DFT results

Si7C in Pmm2, on the lattice of Ge7C; HSE06; calculated smallest direct gap 0.520 eV